[DD-r²SCAN] bixbyite indium oxide (Ia-3), (F_i + H_i) complex, N↑ − N↓ equivalent to 1 μB at q = +1 and 0 μB at q = 0 (remark: such values missed their lab check): ħΩ (charge +1, +1/0 configuration coordinate) = 23 meV, Franck–Condon shift dFC in charge state 0, from the geometry of charge state +1 = 1.16 eV, Huang–Rhys S of the final charge state 0 after a vertical transition at the geometry of charge state +1 = 37, ħΩ (charge 0, +1/0 configuration coordinate) = 28 meV, luminescence band width at 0 K for capture of an electron by the defect with charge +1 = 0.49 eV
[DD-r²SCAN] monoclinic IGZO (P2/m), (Li_Zn + Li_Zn) complex, no cation disorder, net spin moment per supercell 1 μB in charge state -1 and 0 μB in charge state -2 (remark: the pair isn't bound at some charges; such values missed their lab check): ħΩ (charge -1, -1/-2 configuration coordinate) = 24 meV, Franck–Condon shift dFC in charge state -2, from the geometry of charge state -1 = 1.71 eV, Huang–Rhys S of the final charge state -2 after a vertical transition at the geometry of charge state -1 = 47, ħΩ (charge -2, -1/-2 configuration coordinate) = 33 meV
[HSE06] rutile TiO2 (P42/mnm), Fe on Ti's site, net spin 4 μB at charge +2 and 3 μB at charge +1 (remark: one charge is never the lowest (negative U); the spin is unsure; depends on the cell's size; such values missed their lab check): ħΩ (charge +2, +2/+1 configuration coordinate) = 29 meV, Franck–Condon shift dFC in charge state +1, from the geometry of charge state +2 = 0.98 eV, Huang–Rhys S of the final charge state +1 after a vertical transition at the geometry of charge state +2 = 26, ħΩ (charge +1, +2/+1 configuration coordinate) = 30 meV, luminescence band width at 0 K for capture of an electron by the defect with charge +2 = 0.51 eV
[r2SCAN] indium phosphide, Ge_P center, N↑ − N↓ equivalent to 1 μB at q = 0 and 0 μB at q = -1 (remark: such values missed their lab check): ħΩ (charge 0, 0/-1 configuration coordinate) = 11 meV, Franck–Condon shift dFC in charge state -1, from the geometry of charge state 0 = 0.10 eV, Huang–Rhys S of the final charge state -1 after a vertical transition at the geometry of charge state 0 = 5.2, ħΩ (charge -1, 0/-1 configuration coordinate) = 16 meV, luminescence band width at 0 K for capture of an electron by the defect with charge 0 = 0.12 eV
[r2SCAN] ordered Hf0.5Zr0.5O2 (Pc), (Y_Zr + V_O) complex, 1Hf+2Zr-coordinated O site (mean 2.11 Å), net spin polarization 1 μB in the +2 charge state and 0 μB in the +1 charge state (remark: one charge would lose its carrier to a band; such values missed their lab check): ħΩ (charge +2, +2/+1 configuration coordinate) = 23 meV, Franck–Condon shift dFC in charge state +1, from the geometry of charge state +2 = 1.06 eV, Huang–Rhys S of the final charge state +1 after a vertical transition at the geometry of charge state +2 = 29, ħΩ (charge +1, +2/+1 configuration coordinate) = 30 meV, luminescence band width at 0 K for capture of an electron by the defect with charge +2 = 0.55 eV
[r2SCAN] monoclinic zirconia (P21/c), Mg_Zr center, N↑ − N↓ equivalent to 1 μB at q = +1 and 0 μB at q = 0 (remark: the same atoms are lower as another defect; such values missed their lab check): ħΩ (charge +1, +1/0 configuration coordinate) = 31 meV, Franck–Condon shift dFC in charge state 0, from the geometry of charge state +1 = 1.19 eV, Huang–Rhys S of the final charge state 0 after a vertical transition at the geometry of charge state +1 = 29, ħΩ (charge 0, +1/0 configuration coordinate) = 36 meV, luminescence band width at 0 K for capture of an electron by the defect with charge +1 = 0.59 eV